When a Ta–H defect pair (Ta_Hf–H_i) in m-HfO2 (charge +1, spin 1/2, about C1 symmetry, nucleus: H with 1 O at 0.98 Å and 1 Ta at 2.35 Å, part of the defect, 2.35 Å from the atom with the most spin) is calculated with r2SCAN on HSE06 geometries (remark: this charge is never the stable one), the isotropic hyperfine constant a of the ¹H nucleus is 21.8 MHz, the ¹H anisotropic hyperfine constant b (A∥ = a + 2b) is 4.60 MHz and the Voronoi atomic spin population ρ is 0.021 electrons.